DFT results

When a proton bound to O at the head-to-tail 90° domain wall on (011) in polar orthorhombic (Pca21) Hf0.5Zr0.5O2 (a twin that exchanges b and c, by the operation (a,c,b), cations ordered in planes that alternate along a, charge +1, defect at (0.25, 0.75, 0.75) of the non-polar parent's cell, 3-fold O site, one defect per 75 Å² of wall) is calculated with r2SCAN+rVV10, the d<sub>min</sub>(H) at the lowest-energy domain-wall site is 1.00 Å, the H Bader charge at the energetically favored wall site is 0.59 e, the shortest H bond length in the preferred domain is 0.97 Å and the Bader charge on H in the energetically favoured domain is 0.57 e.